{"formula": "orthorhombic Ga2AlAs3", "sg": "No. 20", "xc": "r2SCAN", "computed energy band gap [eV]": 1.47}
{"formula": "hexagonal chromium disilicide", "xc": "LDA", "computed energy band gap [eV]": 0.30, "measured": "band gap = 0.35 eV (C40 hexagonal, indirect)"}